HSE06 predicts that orthorhombic Si2GeO6 in C222, #21 (remark: doubtful: it includes the strain energy of another functional's geometry) has an enthalpy of mixing ΔH_mix from the P6222 end members SiO2 and GeO2 of 1.685 meV/atom.